DFT results

NaYSiO₄ (Pnma) by HSE06 => theoretical band gap E_g 6.07 eV
C2H8Cl3MnN (P21/c) by r²SCAN+rVV10 => shortest N–H distance 1.03 Å, shortest H–C distance 1.08 Å, shortest H–Cl distance 2.35 Å, shortest Mn–Cl distance 2.48 Å
RbMnOsO₆ (P312) by r2SCAN => total magnetic moment per atom 0.00 μB/atom
LiAuAl (P6₃/mmc) by r2SCAN => real permittivity ε′ at 633 nm -21, imaginary permittivity ε″ at 633 nm 14
Fe3RhIr (Cmcm) by r2SCAN => unscreened plasma frequency 5.24 eV, root mean square (RMS) electron velocity on the Fermi surface 4.30 ×10⁵ m/s, figure of merit ρ_0λ 10.9 ×10⁻¹⁶ Ω m², minimum unscreened plasma frequency 5.10 eV, maximum plasma frequency 5.32 eV, ρ_0λ along the best axis 10.4 ×10⁻¹⁶ Ω m²
V3Ru4Ge (R-3m) by r2SCAN => shortest V–Ru distance 2.55 Å, shortest Ru–Ge distance 2.56 Å
GdNiAl (P6̄2m) by r2SCAN => gadolinium electric field gradient (V_zz) 8.03 ×10²¹ V/m², (V_xx − V_yy)/V_zz at the Gd site 0.74, size of the Gd NMR quadrupolar coupling C_Q 247 MHz, highest nuclear quadrupole resonance frequency of gadolinium 134 MHz, aluminum electric field gradient (V_zz) -1.00 ×10²¹ V/m², (V_xx − V_yy)/V_zz at the Al site 0.52
Tl2VCl5 (P4/mmm) by r²SCAN+U+rVV10 => conduction-band effective mass 12.00 mₑ
Fe₃Pd₂Pt (Cmmm) by r2SCAN => atomic volume 13.8 Å³/atom
Ni₆RhPd (P4/mmm) by r2SCAN => intensity reflection coefficient at 450 nm 68 %, intensity reflection coefficient at 550 nm 72 %, intensity reflection coefficient at 633 nm 71 %, intensity reflection coefficient at 650 nm 71 %
RbUWO₆ (Imma) by r²SCAN+U => electron occupation of the 4p subshell per rubidium atom 6.0, normalized first moment of the occupied Rb 4p projected density of states about the VBM -10.42 eV, electron occupation of the 6d subshell per uranium atom 1.6, normalized first moment of the occupied U 6d projected density of states about the VBM -3.94 eV, electron occupation of the 5f subshell per uranium atom 2.5, normalized first moment of the occupied U 5f projected density of states about the VBM -1.50 eV
Ni₃AuN (Pm3̄m) by r2SCAN => Ni 3d PDOS at E_F (states/eV/Ni atom) 0.99, Au 5d PDOS at E_F (states/eV/Au atom) 0.095, N 2p PDOS at E_F (states/eV/N atom) 0.45
C₈H₁₀Cd₂N₄O₁₀S (P1̄) by r²SCAN+rVV10 => stiffness coefficient c24 -2.5 GPa, stiffness coefficient c25 -0.4 GPa, stiffness coefficient c26 -1.7 GPa, stiffness coefficient c34 -23.2 GPa, stiffness coefficient c35 1.4 GPa, stiffness coefficient c36 0.9 GPa
Ba₂ScZrS₆ (P2₁/c) by r²SCAN+rVV10 => ρλ along the worst axis 33.5 ×10⁻¹⁶ Ω m²
BaLaCr₂O₈ (C2) by r²SCAN+U => ρλ along the worst axis 655 ×10⁻¹⁶ Ω m², spin polarization P of the electric current 100 %
Hf₄C₂TeSe (P6̄m2) by r2SCAN => stiffness coefficient c11 294 GPa, stiffness coefficient c12 82.0 GPa, stiffness coefficient c13 92.6 GPa, stiffness coefficient c33 312 GPa, stiffness coefficient c44 123 GPa